Calculated properties

formula	symmetry	method	formation energy per atom [eV per atom]
TlCeP2S7	P21/c	r²SCAN+rVV10	-0.90
Pt4GaSn intermetallic	P4/mmm, No. 123	r²SCAN	-0.47
Sr2In intermetallic	Pnma, No. 62	r²SCAN	-0.42
Zr3PdPt2Zn3 intermetallic	P-62m, No. 189	r²SCAN	-0.82